{"formula": "anatase TiO2/GeO2 (001) superlattice", "case": "alternating 1 and 1 cation planes, zero stress", "xc": "r²SCAN+rVV10", "remark": "not checked against measurements", "energy relative to 0.5 anatase TiO2 + 0.5 rutile GeO2 [meV per formula unit]": 195.5}